Simulation summary

Task: estimate the DFT (r2SCAN) result for Ca7Mg5Te4O24 (R3).
Answer: density 4.62 g/cm³, energy above competing phases 37 meV/atom and cohesive energy 5.00 eV/atom

Task: estimate the hybrid DFT (HSE06) result for CsZnPS4 (P4/n).
Answer: calculated least direct gap 4.04 eV

Q: What does hybrid DFT (HSE06) give for LiPaN2 (I41/amd)?
A: The calculated least direct gap is 2.93 eV.

Q: What does r²SCAN+rVV10 give for ZrNI (P21/c)?
A: The static dielectric constant is 15.1.

Task: estimate the mBJ result for Lu2CdTe4 (Fd-3m).
Answer: calculated excess of the least direct gap over the band gap in mBJ 0.00 eV

Q: What does DFT (r2SCAN) give for BaNi2Si2 (Cmcm)?
A: The formation energy is -0.59 eV/atom.

Q: What does DFT (r2SCAN) give for LiYPt2 (Fm-3m)?
A: The magnetic moment is 0.00 μB/atom.

Task: estimate the DFT (r2SCAN) result for RbZnSb2 (P21/c).
Answer: calculated band gap 0.58 eV